First-principles data

PBEsol+SOC predicts that Pd3Mo [#194] has a density of states within about 0.2 eV of the Fermi energy of 0.924 states/eV per atom.
HSE06 hybrid DFT gives InZnSr4 [#123] a density of states within about 0.2 eV of the Fermi energy of 0.692 states/eV per atom.
HSE06 hybrid DFT gives Sc2As [#129] a density of states within about 0.2 eV of the Fermi energy of 0.586 states/eV per atom, an isotropic shear modulus μ (Hill approximation) of 63.68 GPa, a VRH Young's modulus of 154.9 GPa, a c11 of 158.7 GPa, a c12 of 54.77 GPa and a c13 of 43.66 GPa.
r2SCAN meta-GGA predicts that Ta2Pb [I4/mmm] (-2.4% biaxial strain in the (110) plane) has a density of states within about 0.2 eV of the Fermi energy of 0.341 states/eV per atom, an average band velocity magnitude at EF of 5.544 10⁵ m/s, a strain energy Es of 24.33 meV per atom and an average in-plane stress (tensile positive) of -8.859 GPa.